Al(CH$_{3}$)$_{2}$Cl* on RuAl(100) (Al-terminated) with 16.7 O per nm² pre-adsorbed, supercell area of 1.07 nm² / r2SCAN+rVV10//rev-vdW-DF2 (remark: the same calculation in rev-vdW-DF2 missed its lab check on clean surfaces; the surface itself rearranges; the layer rearranges into a lower form than its reference; it may split as it lands; the layer has a lower arrangement that the search missed) / chemisorption or physisorption energy (negative if bound) -2.95 eV
Si(111) with a single hydrogen atom chemisorbed on each first-layer silicon atom, etch step (*Si)3SiH + NF2(g) → (*Si)3Si• + NHF2(g) (NF2• taking H), cell area 1.15 nm² / HSE06-D3(BJ)//r2SCAN+rVV10 with a CCSD(T) cluster correction (remark: this method missed its lab check on barriers; semilocal DFT tends to lower or remove radicals' barriers) / activation barrier relative to the adsorbed reactants 0.71 eV / transition-state energy minus the sum of the isolated reactant energies 0.62 eV / reverse barrier from the adsorbed products 0.65 eV / overall energy barrier (largest increase from any state to a subsequent one, including desorption) 0.71 eV
alpha-Al$_{2}$O$_{3}$, Ir interstitial (Ir$_\text{i}$), minimum-energy configuration at every charge state / DFT (r2SCAN) (remark: the supercell may bias an open shell's anisotropy; not checked against measurements) / sensitivity of the defect formation energy to biaxial tensile strain in the (001) plane, charge state +2, electron chemical potential at the VBM -243 meV/% / minimum ∂E$_{form}$/∂ε over orientations, uniaxial tension along [100] with lateral relaxation, charge state +2, Fermi level at E$_{v}$ -113 meV/% / maximum strain derivative of the defect formation energy over orientations, uniaxial tension along [100], charge state +2, Fermi level at the VBM -67 meV/%
hexagonal Ru (space group P6$_{3}$/mmc), substitutional-interstitial Cu-O pair (Cu on the Ru site), separated by 2.83 Å, 3 host atoms adjacent to both, 4 Ru around O, 96-site supercell / DFT (r2SCAN) / change in relaxation volume upon pair formation 0.1 Å³ / maximum displacement d$_{max}$ of the host atoms 0.39 Å / q$_{Bader}$(Cu) 0.06 e / minimum Cu-Ru distance 2.62 Å / off-center displacement of Cu 0.05 Å / q$_{Bader}$(O) -0.96 e
the reaction Pt(CH3)2(CO)2* + H* → Pt(CH3)(CO)2* + CH4* on Pt(111) / harmonic transition-state theory on r2SCAN+rVV10//rev-vdW-DF2 (remark: the same calculation in rev-vdW-DF2 missed its lab check on barriers; a ligand is bound by another atom than usual) / log10 of the site-normalized backward rate constant in s⁻¹ at unit coverages, 300 °C 2.9
adsorbate-free α-quartz SiO$_{2}$(0001) closed by ≡Si-O-Si≡ bridges, band of the C-H stretch of CH3 bonded to N (one mode per cell) at the reacting site after the step SiMe3(NMe2) → SiMe3* + NMe2*, 1.4 nm² surface cell / rev-vdW-DF2 (remark: such values missed their lab check in r2SCAN+rVV10; the product may have lower forms) / wave number (harmonic) 3087 cm⁻¹
B diffusion toward the bulk at the W(100) surface, 1.2 B/nm², most stable surface site → most stable subsurface site within the top 2.15 Å / BEEF-vdW on rescaled rev-vdW-DF2 geometries (remark: not checked against measurements; the saddle leads to a state with a displaced host atom) / E$_{a}$ (overall, without ZPE) 2.47 eV
hydroxylated (111) surface of bixbyite-type In$_{2}$O$_{3}$ with a bridging OH coverage of 3.4 nm⁻², C atom (in C9H21O3Ti; bonded to H, O and 2 C; one of 3 alike) of the adsorbed product of the step O-H* + Ti(OiPr)4 → O-Ti(OiPr)3* + iPrOH, coverage 0.56 × 10¹⁴ cm⁻² / HSE06 ΔSCF on r2SCAN+rVV10 geometries (remark: not checked against measurements; the product may have lower forms) / core-level C 1s binding-energy shift (relative to C bonded to H, O and 2 C in gaseous Ti(OiPr)4) -0.92 eV
the reaction HCOOH* → CHOH* + O* on Mo(110) precovered with 7.1 CO per nm², 1.12 nm² cell / harmonic transition-state theory on RPBE//rev-vdW-DF2 (remark: the barrier may be far too high, as the top wasn't joined to the reactant; no saddle, as the path falls straight to the products) / log10 k$_{f}$(200 °C) in s⁻¹ 13.0 / log10 k$_{f}$(300 °C) in s⁻¹ 13.1 / log10 k$_{f}$(400 °C) in s⁻¹ 13.1 / log10 of the site-normalized backward rate constant in s⁻¹ at unit coverages, 300 °C 4.8
gaseous InH3(SMe2), name: (dimethyl sulfide)trihydridoindium / binary-encounter-Bethe (BEB) theory on G0W0 levels//ωB97X-D3(BJ) (remark: not checked against measurements) / total ionisation cross section σ$_{ion}$ for 70 eV electrons 15.9 Å² / total ionisation cross section σ$_{ion}$ for 100 eV electrons 15.2 Å² / total ionisation cross section σ$_{ion}$ for 200 eV electrons 12.0 Å² / total ionisation cross section σ$_{ion}$ for 500 eV electrons 7.04 Å² / total ionisation cross section σ$_{ion}$ for 1000 eV electrons 4.29 Å²
amorphous Ga-Zn oxide (Ga:Zn = 5:1), O atom (bonded to 3 Ga; 3.36 Å from the defect) at an O vacancy (charge +2; the missing O was bonded to 3 Ga; nearest metals Ga at 1.8 Å, Ga at 1.9 Å, Ga at 2.6 Å, Ga at 3.2 Å and Ga at 3.3 Å) / HSE06 on r2SCAN geometries (remark: such values missed their lab check; a learned potential made the glass; includes a lasting rearrangement of the glass) / ¹⁷O quadrupolar coupling constant C_Q 5.44 MHz
a shorted capacitor of tetragonal (P4mm) PbZr0.5Ti0.5O3 (001) between Au(001) electrodes, 16 cation planes thick, ending in (Zr,Ti)O2 below and PbO above, ordered alloy, fcc Au strained to fit the film, abrupt single-domain model, polarized toward the top interface / r2SCAN+rVV10 (remark: not checked against measurements) / fraction of the bulk out-of-plane polarization retained at the center of the film 89 %
C (space group Fd-3m), Ge on C's site, neutral / r2SCAN + T-matrix (remark: not checked against measurements) / lowest frequency of resonant phonon scattering, identified from phase shifts, sharp or broad 8.9 THz
reaction Hf(CH3)2Cp2* + H* → Hf(CH3)Cp2* + CH4* on Hf/N-terminated HfN(100) / harmonic transition-state theory on optB88-vdW//rev-vdW-DF2 (remark: the same calculation in rev-vdW-DF2 missed its lab check on barriers; further bonds break past the saddle) / log10 of the site-normalized backward rate constant in s⁻¹ at unit coverages, 300 °C -6.3
monoclinic ZrO$_{2}$ (space group P2$_{1}$/c), C replacing O (CO), O site surrounded by 3 Zr atoms averaging 2.09 Å away, m$_{tot}$(q = +3) = 1 μB, m$_{tot}$(q = +2) = 2 μB / r2SCAN + one-dimensional multiphonon theory with HSE06 coupling (remark: it has rearranged away from the named sites; one charge is never the lowest (negative U); the spin is unsure; one vibration describes it poorly; from an extrapolated curve; other routes probably dominate; such values missed their lab check badly, and real capture can be far faster) / electron capture cross section by direct multiphonon emission at 300 K for the defect in charge state +3 3.8e-18 cm²
elementary step NiCl$_{2}$* → NiCl* + Cl* on NiSi(111) (Ni/Si termination, I precoverage 5.2 nm⁻²), supercell area of 1.16 nm² / harmonic transition-state theory on r2SCAN+rVV10//rev-vdW-DF2 (remark: the same calculation in rev-vdW-DF2 missed its lab check on clean surfaces' barriers; the barrier may be too high, as the path starts above the reactants' lowest state; the saddle has no imaginary mode on a rigid slab; the layer rearranges into a higher form than its reference, and a lower one may exist; any barrier to entering the layer is left out; the saddle is mainly another motion than the bond's breaking) / log10(s$_{r}$) at 300 °C, with s$_{r}$ the reactive sticking coefficient without blocking by the layer 0.0